DFT results

Au2Be3Ca4N4 (Amm2)
functional: r2SCAN
net magnetic moment: 0.00 μB/atom